First-principles data

cubic LuPd(110)/D8m W5Si3(110) interface by r2SCAN+rVV10 → work of separation per unit area 3.30 J m-2, closest atomic contact across the interface 2.68 angstrom, work function of the film minus that of the substrate -1.17 eV
monoclinic Te2O5(10-1)/hexagonal MoTe2(0001) stack by r2SCAN+rVV10 with HSE06 band edges → valence band discontinuity ΔE_v (positive if higher in the film) -2.88 eV, conduction band discontinuity ΔE_c (positive if higher in the film) -0.75 eV
Sc3CoC4 on top of GaN(0001) by r2SCAN with HSE06 band edges (remark: this method failed its lab check) → n-SBH 1.50 eV, p-SBH 1.65 eV
CaZr0.5Ti0.5O3/KNbO3 heterojunction on a (001) NdScO3 substrate by a dielectric-dependent hybrid+SOC → valence band discontinuity ΔE_v (positive if higher in the first layer) -0.339 eV, calculated E_g(first layer) 4.673 eV, calculated E_g(second layer) 2.856 eV